| Crystal | System | Method | sum of Si atomic spin populations [electrons] | sum of Y atomic spin populations [electrons] |
|---|---|---|---|---|
| Si | interstitial yttrium, +2 charge state, S = 1/2, near-C3v symmetry | PBEsol on HSE06 geometries | 0.87 | 0.13 |